Simulation summary

Mn3As2 in #216 by r²SCAN → volume 20.7 Å3/atom